Computed values

| Crystal | Case | Functional | Remark | Result |
|---|---|---|---|---|
| a Si dangling bond (backed by two Si and one O) near the interface of SiO2 on Si(001) | 1.2 Å into the Si from interface 1, total charge 0, reaction: Si• + HF → Si-F + H | HISS | one path at one site in one model; the released atom ends up bonded, not free; not checked against measurements | energy of the initial state with respect to the neutral dangling bond plus free HF -0.22 eV; TS energy referenced to the separated reactants, neutral dangling bond and gas-phase HF 0.84 eV; E$_{FS}$ − E(DB⁰) − E(HF, gas) -1.23 eV; reaction energy at infinite separation of reactants and products -0.36 eV |
| threefold-coordinated Ga with a dangling bond, bonded to two As and one O, near the interface of Al$_2$O$_3$ on the Ga-terminated GaAs(001) surface | 0.5 Å into the GaAs from interface 2, the lower cation-terminated (001) face of GaAs against Al2O3, total charge 0, reaction: Ga• + HF → Ga-F + H | r2SCAN+rVV10 | one path at one site in one model; the released atom ends up bonded, not free; not checked against measurements | energy of the initial state with respect to the neutral dangling bond plus free HF -0.17 eV; TS energy referenced to the separated reactants, neutral dangling bond and gas-phase HF -0.06 eV; reaction energy at infinite separation of reactants and products 0.27 eV |